Calculated properties

With r²SCAN+rVV10, we obtain for Nb2SiTe4 [No. 2] a density of 6.65 g/cm³, an energy above competing phases of -29 meV/atom and a cohesive energy of 4.62 eV/atom.
With r²SCAN, we obtain for V8N [No. 136] a density of 6.29 g/cm³, an energy above competing phases of -13 meV/atom, a cohesive energy of 5.05 eV/atom and a states at Fermi level of 0.96 per eV per atom.
With r²SCAN+rVV10, we obtain for stannite Cu2CdSiTe4 a density of 5.85 g/cm³, an energy above competing phases of 8 meV/atom and a cohesive energy of 3.24 eV/atom. In experiments on it, the density is 5.8811 g/cm³ (tetragonal, calculated from X-ray cell).
Calculations on LiBeB [P21/m] with r²SCAN+rVV10 yield a density of 1.41 g/cm³, an energy above competing phases of 29 meV/atom, a cohesive energy of 4.06 eV/atom and a states at Fermi level of 0.10 per eV per atom.
Calculations on Sc2Cu2P3 [No. 12] with r²SCAN yield a density of 4.63 g/cm³, an energy above competing phases of 34 meV/atom, a cohesive energy of 4.72 eV/atom and a states at Fermi level of 0.08 per eV per atom.
Calculations on Rh2Sn [No. 62] with vdW-DF3-opt2 yield a density of 11.37 g/cm³, an energy above competing phases of -8 meV/atom and a states at Fermi level of 1.05 per eV per atom.
Calculations on BC8 Si with r²SCAN yield a density of 2.55 g/cm³, an energy above competing phases of 189 meV/atom, a cohesive energy of 4.48 eV/atom and a states at Fermi level of 0.04 per eV per atom. When it is measured, the density is 2.559 g/cm³ (Si-III (gamma), cubic, metastable, after pressure release). When Si (Fd-3m) is measured, the cohesive energy is 4.64 eV per atom (at 0 K).
With r²SCAN, we obtain for BiInTeO6 [No. 163] a density of 7.32 g/cm³, an energy above competing phases of 22 meV/atom and a cohesive energy of 4.07 eV/atom.
Calculations on chernovite (YAsO4) with r²SCAN yield a density of 4.81 g/cm³, an energy above competing phases of -188 meV/atom and a cohesive energy of 5.65 eV/atom. In the lab, it shows a density of 4.85 g/cm³ (chernovite (zircon type)).
With r²SCAN, we obtain for Li4Sm3Ge4 [No. 71] a density of 5.93 g/cm³, an energy above competing phases of -9 meV/atom and a states at Fermi level of 0.23 per eV per atom.
Calculations on La4CO3 [Cmmm] with r²SCAN+rVV10 yield a density of 7.15 g/cm³, an energy above competing phases of 7 meV/atom, a cohesive energy of 6.60 eV/atom and a states at Fermi level of 0.32 per eV per atom.
Calculations on CaSnO3 [R-3] with r²SCAN yield a density of 5.14 g/cm³, an energy above competing phases of 13 meV/atom and a cohesive energy of 5.26 eV/atom. In the lab, CaSnO3 (perovskite type, Pnma) shows a density of 5.572 g/cm³ (X-ray cell volume).
With HSE06+D3, we obtain for In2Te3 [No. 164] a density of 6.95 g/cm³ and an energy above competing phases of 48 meV/atom. In the lab, In2Te3 (cubic, F-43m) shows a density of 5.75 g/cm³ (298 K).
Calculations on wurtzite GaN [No. 186] with r²SCAN+rVV10 yield a density of 6.15 g/cm³, an energy above competing phases of -690 meV/atom and a cohesive energy of 4.63 eV/atom. Measurements on GaN (P63mc) find a density of 6.15 g/cm³ (wurtzite, 300 K) and a cohesive energy of 4.56 eV per atom.
Calculations on CaGa10O16 [R3m] with r²SCAN yield a density of 5.67 g/cm³, an energy above competing phases of 52 meV/atom and a cohesive energy of 4.94 eV/atom.
Calculations on La2MoO6 [No. 142] with r²SCAN yield a density of 5.78 g/cm³, an energy above competing phases of -56 meV/atom and a cohesive energy of 6.57 eV/atom.